Simulation summary

formula, space group, case, functional, remark, activation energy for migration in the [1-10] direction [eV], upper-bound activation energy for migration in three dimensions [eV], energy of the highest solute–vacancy exchange transition state above the lowest-energy solute–vacancy pair [eV]
IrO2 (iridium oxide), No. 136, "vacancy-mediated migration of Ge, substitutional on the Ir site, paired with V_Ir", optB86b-vdW on r2SCAN geometries, not checked against measurements; activation energies built on it missed their lab check, 4.55, 4.55, 3.16